DFT-r2SCAN predicts that Ba3 Ir2 Zn7 (I4/mmm, tetragonal) has a ρλ along the worst axis of 62.1 ×10⁻¹⁶ Ω m².

r2SCAN+U+rVV10 gives Cd1 Cl6 K2 Ni1 (R-3m, rhombohedral) an avg. Bader charge (K) of 0.90 e, an avg. Bader charge (Cd) of 1.22 e, an avg. Bader charge (Ni) of 1.17 e and an avg. Bader charge (Cl) of -0.70 e.

DFT-HSE06 predicts that MnCmO4 (I41/amd, tetragonal) has a computed smallest direct gap of 3.02 eV and a computed energy gap including spin-orbit interaction of 2.61 eV.

r2SCAN+rVV10 gives Rb2KTlCl6 (P21/c) an enthalpy of formation of -1.80 eV atom⁻¹.

DFT-r2SCAN predicts that Zr2CBi (R3m) has a Zr 4d orbital occupancy per atom of 3.0, a C 2p orbital occupancy per atom of 3.3, an occupied C 2p band center relative to the Fermi level of -3.56 eV, a Bi 6s orbital occupancy per atom of 1.7, an occupied Bi 6s band center relative to the Fermi level of -11.66 eV and a Bi 6p orbital occupancy per atom of 3.5.

DFT-r2SCAN gives TiC2N6H12F6 (C2/m) a r2SCAN Eg w/o SOC of 3.14 eV.

DFT-r2SCAN gives Cr2 H6 In3 K1 O14 (R-3m, rhombohedral) an incompressibility of 42 GPa.

DFT-HSE06 gives Cl6 K3 Mn1 (P21/c, monoclinic) a computed electronic band gap of 1.81 eV.